Calculated properties

Compound & Case & Theory & Remark & Result \\
\hline
Si-doped monoclinic ZrO$_2$ (P21/c) with 6.25% of cation sites substituted & ε$_{xx}$ = ε$_{yy}$ = +3% referred to the polar phase's (001) plane, this phase's own lowest-energy orientation, one SQS realization, Zr$_{30}$Si$_2$O$_{64}$ & r2SCAN+rVV10 & - & lattice parameter β of the monoclinic cell 100.2 deg; crystal volume per cation-sublattice site 35.78 Å³; average biaxial film stress σ$_f$ (compressive negative) 5.4 GPa \\
the reaction CH2N* → HCN* + H* on Ni-terminated δ-Ni2Si(100) (axes b < a < c) & - & optB88-vdW//rev-vdW-DF2 & the same calculation in rev-vdW-DF2 missed its lab check & E$_a$ from the adsorbed reactant 0.84 eV \\